1. double perovskite La2MnTiO6, face: (0 1 0): r²SCAN+U overpotential for water oxidation to O₂ 1.13 V, ΔG_O* − ΔG_OH* 1.08 eV, OH* binding free energy ΔG_OH -0.47 eV
2. Mg4VO5 (C2/m): r²SCAN+U overpotential for water oxidation to O₂ 1.90 V, ΔG_O* − ΔG_OH* 0.02 eV, OH* binding free energy ΔG_OH -0.75 eV
3. Mo2O(PO4)2 (Pnma), face: (0 0 1): r²SCAN+U overpotential for water oxidation to O₂ 1.80 V, ΔG_O* − ΔG_OH* 0.32 eV, OH* binding free energy ΔG_OH 0.09 eV
4. SrCaYRuO6 (P21): DFT-r2SCAN overpotential for water oxidation to O₂ 0.54 V, ΔG_O* − ΔG_OH* 1.44 eV, OH* binding free energy ΔG_OH 0.53 eV, absolute deviation of ΔG_O − ΔG_OH from 1.6 eV 0.16 eV